Simulation summary

compound & system & method & remark & result \\
\hline
free-standing wz-ZnO(0001) (bulk space group P6_3mc, thickness of 7 cation layers) & 2×2 supercell, 2 OH⁻ added on the face P points toward and 2 H⁺ on the opposite face, 1 substitutional Mg_Zn per 36 Å² in the outermost cation layer of that opposite face & r2SCAN+rVV10 & not checked against measurements & mean Δ bond vector, doped vs undoped, cation layer 7 from the positive end of the polarization 0.04 angstrom \\
free-standing wz-AlN(0001) (bulk space group P6_3mc, thickness of 7 cation layers) & 2×2 supercell, 3 OH⁻ added on the face P points toward and 3 H⁺ on the opposite face, 1 substitutional Lu_Al per 33 Å² in the outermost cation layer of that opposite face & r2SCAN+rVV10 & not checked against measurements & mean Δ bond vector, doped vs undoped, cation layer 7 from the positive end of the polarization 0.19 angstrom \\
a free-standing (0001) film of 7 cation layers cut from α (corundum, R-3c) Al2O3 & indexed on a 4.8 × 4.8 × 13.0 Å cell, 2×2 cell, bare, doped with 1 Ga for Al per 78 Å² cell, dopants in the second cation layer & r2SCAN+rVV10 & not checked against measurements & mean change on doping in the bond vectors of cation layer 7, counted from the face near the dopants 0.00 angstrom \\